DFT results

RPBE predicts that trigonal CoNiCu (space group P3m1) (remark: doubtful: it includes the strain energy of another functional's geometry) has an E_form of 0.11 eV per atom.

r²SCAN predicts that Ge2Sb2S5 (space group Cm) has a density of 4.221 g/cm^3, a mean nearest-neighbor separation of 2.484 Å, a unit-cell edge length a of 12.28 Å, a unit-cell edge length b of 5.477 Å, a cell length c of 8.613 Å and a cell angle beta (conventional cell) of 131.8 deg.

PBEsol gives rhombohedral Ga(0001) (space group R-3m) (6.1 Å thick layer) (remark: doubtful) a WF of 4.12 eV. As measured, Ga (Cmce) has a work function of 4.32 eV (polycrystal, photoelectric effect).

HSE06@PBE predicts that a neutral Sn-on-Si antisite defect (site 1 of 5) in trigonal SnSi5C6 (space group P3m1) (48-atom simulation cell) has a calculated widest band gap in the vicinity of the Fermi level of 1.594 eV and a calculated gap between the highest occupied and lowest unoccupied levels of 1.594 eV.

PET-OMat-S (machine-learned potential) gives monoclinic Zn2Cd3SSe2Te2 (space group Cm) a shear sound speed (polycrystalline) of 1.846 km s⁻¹ and a Debye temperature derived from elastic moduli of 201.2 K.

PBEsol predicts that a neutral vacancy on the B sublattice (site 3 of 3) in rhombohedral Al2B3N5 (space group R3m) (40-atom simulation cell) has a calculated widest band gap in the vicinity of the Fermi level of 1.671 eV and a calculated gap between the highest occupied and lowest unoccupied levels of 0.000 eV.

PBE predicts that Co-site Cu (next to 6 Co, 1 Ge and 6 Si) in rhombohedral Co4GeSi3 (space group R3) (substituted fraction x = 1/16) (remark: doubtful: it includes the strain energy of another functional's geometry) has a substitution energy E_sub of 1.32 eV.

r2SCAN+rVV10 gives CuPt-ordered GaAlAs2(11-20) (8.0 Å thick layer) (remark: doubtful: it includes the strain energy of another functional's geometry) a surface formation energy of 0.91 J/m².